{"formula": "cubic ordered Ba0.5Ca0.5Y2O4", "sg": "F-43m", "xc": "AM05", "mh* (harmonic average over directions) [m₀]": 1.745, "energy relative to the composition-weighted average of BaY2O4 and CaY2O4 in their Fd-3m forms [meV atom⁻¹]": 9.420}
{"formula": "monoclinic Sn2PtSe2S4", "sg": "Cm", "xc": "HSE06+D3", "mh* (harmonic average over directions) [m₀]": 0.653, "energy relative to the composition-weighted average of Sn2PtS6 and Sn2PtSe6 in their C2/m forms [meV atom⁻¹]": 15.24}
{"formula": "monoclinic ordered MgGeP0.5SbAs0.5", "sg": "C2", "xc": "GLLB-SC", "mh* (harmonic average over directions) [m₀]": 0.204}
{"formula": "monoclinic Ba2GeO2Te2", "sg": "P21/m", "xc": "GGA-PBEsol", "remark": "doubtful", "mh* (harmonic average over directions) [m₀]": 0.744}